Crystal, Space group, System, Method, Remark, Result
Mn3Ga2Al2, C2/m, -, DFT-PBEsol, -, DOS within ~0.2 eV of EF 0.562 states/eV per atom; spin polarisation near the Fermi level -20.22 %; G_Hill 72.61 GPa; Young's modulus E in the Hill approximation 184.2 GPa; maximum atom-resolved spin moment 2.476 μ_B; ν (Hill average) 0.269
MgAu6Zn5, Immm, "(001) surface, 13.1 Å film", BEEF-vdW, doubtful: it includes the strain energy of another functional's geometry, surface energy 0.7 J/m²